DFT results

At the GGA-PBEsol level, a neutral B-on-Al antisite in AlBSb2 (R3m) (28-atom cell) shows a density of states N(E) averaged over approximately E$_F$ ± 0.4 eV of 0.075 states/eV per atom.

At the GGA-PBEsol level, a (11-20)-oriented surface of ScTlS$_2$ (P6$_3$/mmc) (7.5 Å film) shows an electron affinity (EA) of 3.11 eV.